CsBaSb (P4/nmm, no. 129) by DFT-r2SCAN → r²SCAN bandgap excluding SOC 1.52 eV
CaMg₄Rh₂ (P4₂/mnm, no. 136) by DFT-r2SCAN → absolute value of the nuclear quadrupole coupling constant of magnesium 7.36 MHz, highest NQR transition frequency for Mg 2.16 MHz, principal component of the electric field gradient at the rhodium site -2.28 ×10²¹ V/m², η of the EFG at Rh 0.12